Calculated properties

We ran LDA on the (110) facet of Sc4ZrAg (P4/mmm, No. 123) (film thickness 9.0 Å) and found that its average DOS within approximately ±0.2 eV of the Fermi level is 1.744 states/eV per atom.
When Zr3Pd3GeSi2 (Imm2, No. 44) is calculated with r²SCAN, the orientationally averaged effective hole mass (harmonic average) is 0.514 m_e and the median energy of optical excitations is 3.180 eV.
When ordered AgZnAl0.25Ga0.75Te3 (P1, No. 1) is calculated with HSE06, the excess enthalpy over a mechanical mixture of Cm AgZnGaTe3 and Cm AgZnAlTe3 is 0.092 meV/atom.
We ran MACE-MPA-0+D3(BJ) (machine-learned potential) on a neutral zinc vacancy (VZn) (site 2 of 3) in ordered Mg0.5Zn0.5Se (P3m1, No. 156) (36-atom cell, chemical potentials of the pure elements) and found that its energy of formation is 3.2 eV.
We ran HSE06 on the (010) facet of Mg2ZnTe3 (Cc, No. 9) (film thickness 20.1 Å) and found that its ionisation energy is 6.2 eV.
When an isolated sheet of NbS2H (R3m, No. 160) (layer count 2) is calculated with r²SCAN, the ionisation energy is 6.5 eV.
When a tantalum-for-titanium substitution (TaTi) in Ti2Rh6B (Fm-3m, No. 225) (1/8 substitution) is calculated with r²SCAN, the a is 7.844 Å, the average nearest-neighbor distance at the 12-coordinate dopant site is 2.771 Å and the relative variation of the volume per atom is 0.354 %.
We ran HSE06 on the (10-11) facet of LaY4Al2 (R-3m, No. 166) (film thickness 4.5 Å) (remark: doubtful: it includes the strain energy of another functional's geometry) and found that its E_surf is 1.3 J m⁻².